formula  symmetry  theory  result  lab value
Pb4TeSe3  Pm-3m  GGA-PBEsol  shear modulus (VRH average) 28.60 GPa; Hill-averaged Young's modulus 72.40 GPa; highest phonon frequency at q = 0 for the cell used in the calculation 106.0 cm-1; alloy formation enthalpy from the Fm-3m parent compounds PbSe and PbTe 26.38 meV/atom; ν_H 0.266; longitudinal sound speed in the polycrystalline material 3.276 km/s  -
Mg5Cd  P-62m  PET-OMAD-S (machine-learned potential)  shear modulus (VRH average) 19.55 GPa; Hill-averaged Young's modulus 50.26 GPa; highest phonon frequency at q = 0 for the cell used in the calculation 251.8 cm-1; ΔE_mix vs. P63/mmc Cd and P63/mmc Mg -50.28 meV/atom; ν_H 0.285; longitudinal sound speed in the polycrystalline material 4.655 km/s  -
LT-TiPtGe  -  PET-OMAD-S (machine-learned potential)  shear modulus (VRH average) 58.25 GPa; Hill-averaged Young's modulus 155.3 GPa; elastic stiffness constant C11 205.9 GPa; elastic stiffness constant C12 130.0 GPa; elastic stiffness constant C44 77.64 GPa; ν_H 0.333  -
fcc Ag  -  PET-OMAD-S (machine-learned potential)  shear modulus (VRH average) 40.62 GPa; Hill-averaged Young's modulus 108.8 GPa; elastic stiffness constant C11 148.2 GPa; elastic stiffness constant C12 94.60 GPa; elastic stiffness constant C44 53.70 GPa; ν_H 0.339  shear modulus = 29 GPa (polycrystal, cast block, average over directions, torsion), Young's modulus = 80 GPa (fcc, 293 K), C11 = 120 GPa (fcc, single crystal, 298 K), C12 = 93.67 GPa (fcc, single crystal, 300 K), C44 = 43.7 GPa (single crystal, 293 K, isothermal), Poisson's ratio = 0.37 (fcc)